DFT results

| Formula | Symmetry | Theory | Lattice constant a [Å] | Lattice constant c [Å] |
|---|---|---|---|---|
| Mg6MnZnO8 | P4/mmm | PBE+U | 4.303 | 8.586 |